We ran HSE06 hybrid DFT on oxygen vacancy near the a-HfO₂/a-In₃GaZn₂O₈ interface (0.0 Å into the amorphous HfO2 from interface 2, total charge +2, reaction: H in the O vacancy + H on a nearby anion → the vacancy + H2) (remark: one path at one site in one model; the reactants have a lower arrangement; not checked against measurements) and found that its activation energy of the forward reaction is 0.35 eV and its total-energy change from initial to final state is 0.22 eV.
We ran rev-vdW-DF2 on N(CH₃)₂* → CH₃NCH₂* + H* on W(110) and found that its TS C···H distance (bond cleavage) is 1.47 Å, its transition-state imaginary-mode wavenumber with immobile slab atoms, sign dropped is 1078 cm-1, its total net Bader charge of the adsorbed species in the TS geometry is -0.78 e and its ZPVE correction to the forward barrier height is -0.14 eV.
When HCOOH adsorbed on Ru(0001) precovered with 1.9 (Cp) per nm² (1.59 nm² cell) is calculated with optB88-vdW//rev-vdW-DF2 (remark: the same calculation in rev-vdW-DF2 missed its lab check on clean surfaces; the clean surface's cell may differ in width), the adsorption energy penalty vs. the clean surface (positive = weaker binding) is 0.07 eV.
When a parallel bilayer of MoSe2 on WSe2 midway between AbA BcB and AbA CaC stacking (sites lettered from the bottom, anions in capitals, strained to a common lattice, doped by two symmetric gates, carriers at 300 K, atoms held fixed) is calculated with rev-vdW-DF2 (remark: not checked against measurements), the F_elec w.r.t. AbA BcB stacking at a 2D electron density of 3×10¹³ cm⁻² is 16.90 meV per unit cell.
We ran r2SCAN meta-GGA on an In atom (neighbours O at 2.06, 2.10, 2.15 and 2.16 Å; nearest metal Zn at 2.91 Å; 1.86 Å from the defect) at an O vacancy holding one H (charge 0; as H on metal; the missing O was bonded to 1 In and 2 Zn; nearest metals Zn at 1.8 Å, In at 1.9 Å, Zn at 2.1 Å, Zn at 2.5 Å and Zn at 3.2 Å) in amorphous InGaZnO₄ with a low mass density of 5.24 g cm⁻³ (remark: not checked against measurements; a learned potential made the glass; this method's Ga and In couplings were 30 to 70% too small in two measured radicals; the isotropic part lacks core polarization; this form is never the stable one in HSE06) and found that its A_iso(¹¹⁵In) is 944 MHz, its ¹¹⁵In A-tensor principal value (smallest by absolute value) is 892 MHz, its principal ¹¹⁵In hyperfine coupling constant of intermediate magnitude is 904 MHz and its ¹¹⁵In HFCC (largest-magnitude principal component) is 1036 MHz.
When a Ga atom (neighbours O at 1.84, 1.85 and 1.88 Å; H at 1.56 Å; nearest metal Ga at 3.09 Å; 1.56 Å from the defect) at an O vacancy holding one H (charge -1; as H on metal; the missing O was bonded to 1 In, 1 Ga and 1 Zn; nearest metals Ga at 1.7 Å, In at 2.1 Å, Zn at 2.5 Å, Ga at 2.9 Å and Ga at 3.1 Å) in amorphous 1:2:1 indium-gallium-zinc oxide is calculated with r2SCAN meta-GGA (remark: not checked against measurements; a learned potential made the glass; it may ionize in a larger cell; metals trap two of the electrons, and in HSE06 such forms are almost never as stable as charge +1; without the cell's charged background, about 0.2 eV higher per unit of positive charge; with the core hole its sign may differ), the initial-state Ga 1s core-level binding energy shift relative to the Ga average in the defect-free film is -0.05 eV and the initial-state Ga 1s core-level binding energy shift relative to the same atom in the defect-free structure is 0.28 eV.
We ran transition-state theory on ωB97M-V//r2SCAN+rVV10 on bis(ethylcyclopentadienyl)ruthenium adsorbed on a full inhibitor layer of 2,2,6,6-tetramethyl-3,5-heptanedione (enol) (bound by Hthd + OH* → C11H19O2* + H2O; 1.4 per nm²), less one molecule per cell, on amorphous SiO2 with 4.1 OH per nm² (1.45 nm² cell) (remark: not checked against measurements; one patch of a glass that a learned potential made; the slab has a lower form; with estimated vibrations) and found that its Arrhenius parameter Ea of molecular desorption at 250 °C is 0.99 eV, its decadic logarithm of the molecular desorption rate constant in s⁻¹ at 150 °C is 6.4, its decadic logarithm of the molecular desorption rate constant in s⁻¹ at 250 °C is 8.7 and its decadic logarithm of the molecular desorption rate constant in s⁻¹ at 350 °C is 10.2.
When *HCN → *CN + *H on Mo₅Si₃(110) (Si-terminated) is calculated with harmonic transition-state theory on r2SCAN+rVV10//rev-vdW-DF2 (remark: the same calculation in rev-vdW-DF2 missed its lab check on barriers; a much lower path may exist), the log10 k_fwd (s⁻¹) at 200 °C is 3.0, the log10 k_fwd (s⁻¹) at 300 °C is 4.9, the log10 k_fwd (s⁻¹) at 400 °C is 6.2, the log10 of the reverse rate coefficient in s⁻¹ per surface site at 300 °C, for unit coverages of the reacting species is 1.9 and the base-10 logarithm of the reactive sticking coefficient at 300 °C is 0.0.
We ran r2SCAN meta-GGA on an indium vacancy complexed with the hydrogen interstitial in zinc-blende InP (in its lowest form at each charge) and found that its double acceptor level (−/2−) above Ev is 0.44 eV, its pressure coefficient of ε(-1/-2) − EV is -22 meV/GPa and its pressure coefficient of the energy separation from the (-1/-2) level up to the CBM is 108 meV/GPa.
When [Ag(NO₃)(H₂O)₃](aq) (distorted tetrahedral, singlet, ligand bound by 1 O; ligand, in any protonation state: nitrate) is calculated with B3LYP-D4/C-PCM with no outer waters, the Ag–ligand bond length (O donor) is 2.537 Å, the shortest Ag–O(water) distance is 2.336 Å and the maximum Ag–O(water) bond length is 2.412 Å.
When a Si dangling bond (backed by three Si, a model of the Pb1 centre) near the interface of SiO2 on Si(001) (0.7 Å into the Si from interface 2) is calculated with HSE06 hybrid DFT (remark: one site in one model), the total spin magnetisation in charge state -1 is 0.00 μB, the length of the shortest bond formed by the Si atom, with Si, in the -1 charge state is 2.352 Å and the IAO atomic charge of Si for the defect in charge state -1 is -0.40 e.
We ran rev-vdW-DF2 on a single Si atom adsorbed on the pristine β-Si₃N₄(0001) surface (remark: not checked against measurements; the adatom is metastable, as it's lower once it enters or rearranges the surface; the surface is metastable, as it has a lower form) and found that its E_ads (vs. isolated atom, negative = bound) is -4.830 eV.
We ran detailed balance with unit sticking on optB88-vdW//rev-vdW-DF2 on Al(CH₃O)I₂(ads) on Al₃Ta(110) with Al termination (remark: the same calculation in rev-vdW-DF2 missed its lab check on binding energies) and found that its log10 of the rate constant for desorption in s⁻¹ at 200 °C is -13.5, its log10 of the rate constant for desorption in s⁻¹ at 300 °C is -7.9 and its log10 of the rate constant for desorption in s⁻¹ at 400 °C is -4.1.
We ran ωB97M-V//ωB97X-D3(BJ) on the gas-phase dissociation Zr(MeCp)2(OMe) → Zr(MeCp)(OMe) + MeCp (remark: not checked against measurements) and found that its bond dissociation energy (BDE) at 0 K is 4.50 eV.
We ran ωB97M-V//ωB97X-D3(BJ) on the gas-phase dissociation Zr(NH2)3(NMe2)⁻ → Zr(NH2)3⁻ + NMe2 (remark: not checked against measurements; more diffuse functions might bind the anion more; the ion is at best metastable) and found that its dissociation energy at 0 K is 3.05 eV.
We ran rev-vdW-DF2 in Quantum ESPRESSO on VASP's geometries on a parallel bilayer of HfS2 on H-MoTe2 in AbA BcA stacking (sites lettered from the bottom, anions in capitals, strained to a common lattice) (remark: not checked against measurements; rough, as the gap is nearly or fully closed) and found that its potential step (top vacuum minus bottom vacuum) is -264.5 mV.